Computed values

We ran ωB97X-D3(BJ) on gaseous SiMe3(O2CH)⁻ (doublet, anion of: (formato)trimethylsilane) (remark: the ion is at best metastable) and found that its smallest carbon–silicon–oxygen angle is 90 deg, its widest C–Si–O angle is 164 deg and its O–Si–O angle is 71 deg.
We ran transition-state theory on ωB97M(2)//PBE0-D3(BJ) on the gas-phase reaction Cr(Me-amd)3 + H2O → Cr(OH)(Me-amd)2 + HMe-amd (Me-amd: N,N'-dimethylacetamidinato) (remark: not checked against measurements; the saddle lies below the separated products; a lower saddle may have been missed; the barrier from the reactants' complex may be much higher) and found that its log10 of the pseudo-first-order rate constant in s⁻¹ at 100 Pa of co-reactant and 200 °C is -2.5, its log10 of the pseudo-first-order rate constant in s⁻¹ at 100 Pa of co-reactant and 300 °C is -1.8 and its log10 of the pseudo-first-order rate constant in s⁻¹ at 100 Pa of co-reactant and 400 °C is -1.3.
When Mo_i in baddeleyite-type hafnia (charge +1, spin 1/2, about C1 symmetry, nucleus: Mo with 6 O at 2.10 to 2.23 Å and 3 Hf at 2.58 to 2.70 Å, part of the defect and with the most spin) is calculated with DD-PBE0 on HSE06 geometries (remark: transition-metal guests' couplings missed their lab check; the orbital term is left out, and may be large), the isotropic ⁹⁵Mo hyperfine coupling a is -31.1 MHz and the axial ⁹⁵Mo hyperfine coupling b (A∥ = a + 2b) is -20.1 MHz.
When a TiO2/SiO2 superlattice (rutile phase, (001) stacking) (alternating 2 and 2 cation layers, zero stress, space group P-421m, ideal rutile axes with a ≤ b) is calculated with r²SCAN+rVV10 (remark: not checked against measurements; functionals disagree on whether it's polar; undoped rutile TiO2 comes out much too soft), the P_ion (formal charges) is 0.0 μC/cm².